Computed values

AuSnSbTe<sub>3</sub> (0 1 0) surface (P2<sub>1</sub>/m), t<sub>film</sub> = 6.4 Å by DFT-HSE06 => conduction band minimum below the vacuum level 4.1 eV
MgCdSeTe (11-20) surface (R3m), t<sub>film</sub> = 4.4 Å by DFT-HSE06 => conduction band minimum below the vacuum level 3.1 eV
weissbergite (TlSbS<sub>2</sub>), (1 0 0) facet, t<sub>film</sub> = 8.6 Å by DFT (LDA) => conduction band minimum below the vacuum level 4.0 eV
YWO<sub>4</sub> (0 1 0) surface (C2/c), t<sub>film</sub> = 10.9 Å by HISS (remark: doubtful) => conduction band minimum below the vacuum level 3.1 eV
YInSe<sub>3</sub> (R3m), atomically thin sheet, 3-layer stack by HSE06+D3(BJ) (remark: doubtful: the run may have ended in a false, metastable or unconverged electronic or spin state) => conduction band minimum below the vacuum level 4.3 eV
YScInN<sub>3</sub> (0 1 0) surface (Pmmn), t<sub>film</sub> = 11.8 Å by DFT-r2SCAN => conduction band minimum below the vacuum level 2.4 eV
NaSO2Br (P21/m), (010) surface, 11.0 Å film by DFT (LDA) => conduction band minimum below the vacuum level 5.0 eV
Ti<sub>2</sub>Fe<sub>3</sub>Sb<sub>2</sub> (11-20) surface (R3m), t<sub>film</sub> = 4.2 Å by DFT-HSE06 => conduction band minimum below the vacuum level 3.8 eV